Calculated properties

[ωB97M-V without VV10//ωB97X-D3(BJ)] gaseous CoCp(C4H6), name: (butadiene)(cyclopentadienyl)cobalt (remark: not checked against measurements): isotropic static electronic polarizability = 18.3 Å³
[ωB97M-V without VV10//ωB97X-D3(BJ)] gaseous Mo(CO)5(py), name: pentacarbonyl(pyridine)molybdenum (remark: not checked against measurements): isotropic static electronic polarizability = 28.5 Å³
[ωB97M-V without VV10//ωB97X-D3(BJ)] gaseous SiF3(hmds), name: (bis(trimethylsilyl)amino)trifluorosilane (remark: not checked against measurements): isotropic static electronic polarizability = 22.0 Å³
[ωB97M-V without VV10//ωB97X-D3(BJ)] gaseous Pd(NH2)(hfac), name: amido(hexafluoroacetylacetonato)palladium (remark: not checked against measurements): isotropic static electronic polarizability = 18.0 Å³
[ωB97M-V without VV10//ωB97X-D3(BJ)] gaseous TiCl3(hfac), name: trichloro(hexafluoroacetylacetonato)titanium (remark: not checked against measurements): isotropic static electronic polarizability = 23.2 Å³